Computed values

Calculations on the reaction SiCl4(g) → SiCl3* + Cl* (dissociative adsorption) at the two atoms of one dimer (bare Si and bare Si) on otherwise H-covered Si(001) with a (2×1) reconstruction (surface cell area 2.36 nm²) with transition-state theory on RPBE//r²SCAN+rVV10 (remark: r2SCAN+rVV10 missed its lab check on barriers) yield a lg(r/s⁻¹) per free surface site, gas → TS, 1 Torr, 400 °C of -4.0, a lg(r/s⁻¹) per free surface site, gas → TS, 1 Torr, 600 °C of -2.7, a lg(r/s⁻¹) per free surface site, gas → TS, 1 Torr, 800 °C of -1.8 and a lg(r/s⁻¹) per free surface site, gas → TS, 1 Torr, 1000 °C of -1.2.
Calculations on gaseous CH3CFCF3 with ωB97M-V//ωB97X-D3(BJ) (remark: not checked against measurements) yield an adiabatic electron affinity Eea of 1.31 eV.
Calculations on the reaction Ru(chd)(CO)3 → Ru(chd)(CO)2* + CO (neutral ligand's displacement; chd = 1,3-cyclohexadiene) on hydroxylated m-HfO2(-111), OH_t = 2.3 nm⁻² and OH_br = 2.3 nm⁻² (t = terminal, br = bridging) (surface cell area 1.31 nm²) with RPBE//r²SCAN+rVV10 (remark: not checked against measurements) yield an adsorption energy before reaction (negative if bound) of 0.51 eV, an E(separated products) − E(separated reactants) of 1.80 eV, a ΔE_rxn from the separated reactants to the separated products, at the most favourable site found of 1.52 eV, an E(adsorbed products) − E(separated reactants), before desorption of 1.95 eV and an energy of desorption of the gaseous product of -0.15 eV.
Calculations on gaseous [RhCl(cod)]2 (cod: 1,5-cyclooctadiene) with ωB97M-V//PBE0-D3(BJ) yield a ground-state spin multiplicity of 1.
Calculations on SiH3Cl adsorbed on a-SiO2 with an OH site density of 4.1 sites/nm² (at a gas pressure of 10 Pa, in a 1.45 nm² simulation cell) with transition-state theory on r²SCAN+rVV10 (remark: not checked against measurements; one patch of a glass that a learned potential made; the slab has a lower form) yield a log10 of the equilibrium site occupancy (fraction of sites) by the intact molecule at 250 °C, neglecting reactions of -6.6.
With B2GP-PLYP-D3(BJ)//ωB97X-D3(BJ), we obtain for the gas-phase dissociative ionization e⁻ + BCl2(acac) → BCl(acac) + Cl⁺ + 2 e⁻ (acac: acetylacetonato) (remark: not checked against measurements) a thermochemical onset at 0 K of 16.22 eV.
Calculations on thermal ALD of Mo on Mo(321) from MoH2Cp2, then H2O (doses: 10 Pa for 2 s then 100 Pa for 10 s, with 5 s purges) with a mean-field microkinetic model on r²SCAN+rVV10//rev-vdW-DF2 (worse than guessing on published processes) (remark: this model missed its lab check; every site acts as a step edge in the model; the precursor already loosens a ligand as it lands; the model has no sink for the precursor's carbon, so any that stays limits growth; saturation is unsure, as dense layers rebuild the surface; self-limited growth) yield a net growth per cycle of molybdenum at a deposition temperature of 400 °C of 1.8 atoms/nm².
Calculations on the gas-phase ion-pair formation e⁻ + ZnH(NEt2) → Zn(NEt2)⁺ + H⁻ + e⁻ with r²SCAN-D4//ωB97X-D3(BJ) (remark: not checked against measurements) yield a thermochemical onset at 0 K of 9.74 eV.
Calculations on the CH3C(O)CHC(CH2)O* → CH2C(O)CHC(CH2)O* + H* step on the Si-terminated PtSi(011) slab (axes b < a < c) with harmonic transition-state theory on RPBE//rev-vdW-DF2 (remark: the barrier may be too low, as DFT didn't follow the whole path) yield a decadic logarithm of the forward rate coefficient in s⁻¹ at 200 °C of 4.7, a decadic logarithm of the forward rate coefficient in s⁻¹ at 300 °C of 6.0, a decadic logarithm of the forward rate coefficient in s⁻¹ at 400 °C of 6.9 and a log₁₀(k_−1/s⁻¹), reverse step, per site with θ = 1 for each reacting adsorbate, T = 300 °C of 4.9.
With RPBE//r²SCAN+rVV10, we obtain for a full inhibitor layer of pentanenitrile (bound by BuCN → C5H8N* + ½ H2) on bare W(110) surface (1.48 nm² surface unit cell, packing density 2.7 molecules/nm²) (remark: r2SCAN+rVV10 missed its lab check on layers' densities and losses) a mean reaction energy, ΔE_rxn, per molecule of -1.03 eV and a ΔE_rxn for re-adsorbing the most weakly bound molecule of -0.40 eV.
With r²SCAN+rVV10, we obtain for polar orthorhombic (Pca21) Hf0.5Zr0.5O2 ((101) film, -1% biaxial strain, one Hf16Zr16O64 SQS) a mass per unit volume of 8.368 g/cm³ and an effective polar phonon frequency ω_eff of 318 cm⁻¹.
With HISS, we obtain for substitutional N on the O site in amorphous In-Zn-O (In:Zn = 1:1) (O site originally coordinated by three Zn (1.93, 1.95, 2.18 Å) and one In (2.05 Å)) (remark: a learned potential made the glass; not checked against measurements, and a related check on crystals missed; a single hole may be bound too weakly; one site in one model) a correlation energy U including structural relaxation of -0.24 eV.
With r²SCAN, we obtain for an SnS-type monolayer of SnS (at +4% strain along the zigzag axis with the other axis held, relaxed from a polar start) (remark: not checked against measurements) a lattice period along the armchair axis of 4.485 Å, a lattice period along the zigzag axis of 4.104 Å, a thickness t between the top and bottom planes of atoms of 2.88 Å, a polar cation displacement along the armchair direction of 0.540 Å, an in-plane polarization P_2D of 364 pC/m and a mean effective charge of a metal cation over its polar off-centre shift of 3.9 e.
Calculations on a vacuum-separated Hf0.5Zr0.5O2 (101) slab containing 8 cation planes and constructed from the tetragonal structure (space group P42/nmc) (4 H2O adsorbed on each side of the slab per 45 Å² cell, Hf and Zr on alternating planes, indexed to a 3.6 × 3.6 × 5.2 Å bulk cell) with PBEsol on r²SCAN+rVV10 geometries (remark: not checked against measurements; sensitive to the arrangement of H) yield a magnitude of the vacuum-level offset between the two faces of 0.01 eV.
With RPA@PBEsol//r²SCAN+rVV10, we obtain for SiCl4 adsorbed on bare monoclinic ZrO2(-111) (coverage 0.75 per nm², intact) (remark: not checked against measurements; at best metastable, as a reacted form is lower in r2SCAN+rVV10) an energy of adsorption, negative when adsorption is favorable of -1.45 eV.
With r²SCAN + a wind-force scattering model, we obtain for the Sb solute–vacancy exchange jump into a neighboring Ru site of Ru (ruthenium) (space group P6_3/mmc) (jump distance 2.64 Å, fractional displacement (0.33, 0.67, 0.5)) (remark: this method missed its lab check; its sign is often wrong in transition metals) a wind effective valence times resistivity, K, with the current parallel to the atomic jump (negative sign for a wind force along the electron flow) of 110 μΩ·cm, a wind effective valence multiplied by resistivity, K, for current flow parallel to c (negative sign for a wind force along the electron flow) of 128 μΩ·cm and a K (Z_wind × ρ, electron wind), j ⊥ c, negative in the direction of electron flow of 75 μΩ·cm.
Calculations on the reaction of aqueous Ge(OH)4 with HF to form GeF(OH)3(H2O) with PBE0-D3(BJ)/SMD//B3LYP-D4 with no outer waters (remark: not checked against measurements, and ωB97M-V/SMD's mean absolute error on binding constants is 8.1 log units) yield a log Keq at 25 °C of 1.9.
Calculations on SiHI adsorbed on Si-terminated hexagonal MoSi2(10-11) with RPBE//rev-vdW-DF2 (remark: the same calculation in rev-vdW-DF2 missed its lab check; the surface itself rearranges; some starts fell apart, so it may be short-lived) yield a reaction energy to form it from the gases SiH4, HI and H2 of -1.00 eV.
With HSE, we obtain for Ge replacing Al (Ge_Al) in YAl3N4 (space group Cm) (ordered alloy, Wyckoff position 2a, coordinated by 4 N at an average distance of 1.96 Å) (remark: the host's gap may be too narrow; this method missed its lab check) a (-1/+1) CTL above the VBM of 2.91 eV and a (-1/+1) CTL below the CBM of 0.83 eV.
With r²SCAN, we obtain for Br replacing O (Br_O) in α-alumina (space group R-3c) (total spin moment of 1 μB in the +2 charge state and 0 μB in the +1 charge state, with a metastable structure in the +2 charge state) (remark: one charge is never the lowest (negative U); one charge would lose its carrier to a band) a total mass-weighted distortion ΔQ (+2/+1) of 1.67 amu^½ Å and a ΔR_max between charge states +2 and +1 of 0.13 Å.
With r²SCAN+rVV10, we obtain for the reaction GeH4(g) → GeH3* + H* (dissociative adsorption; GeH3 goes to the Si atom and H to the As atom) at the two atoms of one dimer (bare Si and bare As) on bare silicon (001) wafer surface, 2×1 reconstructed (surface cell area 2.36 nm²) a zero-point energy correction to the activation energy from the adsorbed state of -0.08 eV, a ZPE contribution to the saddle-point energy relative to the separated reactants of -0.09 eV and a ΔZPE_ads before reaction of -0.01 eV.
Calculations on a Σ17(530) symmetric grain boundary with a [001] tilt axis in FCC Cu with r²SCAN yield a minimum Cu-Cu internuclear distance of 2.28 Å.
Calculations on antipolar orthorhombic (Pbca) ZrO2 with Sc on 6.25% of the cation sites and compensating vacancies on 1.56% of the O sites (clamped to the polar phase's (111) plane at +2% biaxial strain, in its own lowest orientation, one quasi-random Zr30Sc2O63 cell) with r²SCAN (remark: not checked against measurements) yield a ΔE relative to the polar Pca2_1 film of 3.0 meV per formula unit.
Calculations on Cr replacing Ga (Cr_Ga) in beta-gallium oxide (charge 0, spin 3/2, on the Ga site with 6 O at a mean 2.00 Å, about Cs symmetry, nucleus: Ga with 4 O at 1.83 to 1.87 Å, 3.41 Å from the atom with the most spin, mean of 2 alike) with r²SCAN on HSE06 geometries yield a ⁶⁹Ga quadrupole coupling constant of 14.9 MHz and a N↑ − N↓ in the atom's Voronoi cell of 0.002 electrons.